First-principles data

[r²SCAN+rVV10] (111) Ga1 Hf2 Sb3 surface (space group P-4m2): surface energy = 1.28 J/m²
[the study of doping limits (r²SCAN, against HSE06's band edges)] Ag2 F6 Hf1 (space group P-62m): n-type doping limit below the conduction-band bottom = 2.10 eV